Simulation summary

HSE06 gives NbRuSi (space group No. 187) (+3% equibiaxial strain in (10-10), other strain components zero) a lowest optical phonon at the zone centre (negative if imaginary) of 117.1 cm⁻¹. PBEsol predicts that SrScAgS3 (space group No. 63) has an energy of formation of -1.6 eV/atom. BEEF-vdW predicts that InGeSb2 (space group No. 166) has an energy of formation of 0.1 eV/atom. PBEsol predicts that PdNiInSn (space group F-43m) has a phonon-limited resistivity at 300 K of 31 μΩ cm. PET-OMAD-S (machine-learned potential) gives In3AlP2Sb2 (space group No. 8) (remark: without LO-TO splitting) a top optical phonon of 346 cm-1. r²SCAN+D3(BJ) gives W3MoS4Te4 (space group No. 156) ((0001) biaxial strain, ε = -1%) a strain normal to the (0001) plane of 0.442 %. MACE-MPA-0+D3(BJ) (machine-learned potential) gives ZnInPTe (space group No. 160) a highest zone-centre vibration of the computed cell of 328.2 cm⁻¹. PBEsol gives CaCdSn3O8 (space group No. 8) a shear modulus (Hill average) of 41.14 GPa, a Young's modulus (Hill average) of 110.5 GPa, a Poisson's ratio (Hill average) of 0.343, a longitudinal speed of sound in a polycrystal of 5.378 km/s and a transverse speed of sound in a polycrystal of 2.631 km/s.